First-principles data

r2SCAN gives the Cu(111)/bcc Ta(110) CSL heterointerface containing O (most stable site, one solute atom per 0.78 nm², matched at 14:10 surface cells, rotated by 10.2°, Ta strained by 3.1% and -2.7%) (remark: an idealized interface, with no sites tried inside the Ta) a minimum O-Ta distance from the solute of 2.05 Å, a Bader partial charge of the O impurity atom of -1.39 e and an O solute Voronoi volume of 11.1 Å3.